First-principles data

PBEsol on rescaled r²SCAN geometries (VASP) predicts that interstitial hydrogen at a (0001) stacking fault, (4,1) in Zhdanov notation, in SiC (P6$_3$mc, hexagonal) (4H polytype, Zhdanov notation read toward the Si face, charge state +1, relative to its most stable bulk site on the lower-energy side of the polar fault) (remark: not checked against measurements; uncertain by about 0.005 eV from the potential step across the fault) has a site energy (1.7 Å from the fault's middle towards the anion face, beside 1 C) of 0.035 eV and a site energy (3.5 Å from the fault's middle towards the anion face, beside 1 C) of 0.015 eV.